Computed values

Crystal	Symmetry	Functional	Energy above hull [meV/atom]	Cohesive energy [eV/atom]	Density [g/cm³]
C₈H₁₁Cl₂O₂PPd	P-1	r2SCAN+rVV10	154	4.49	2.07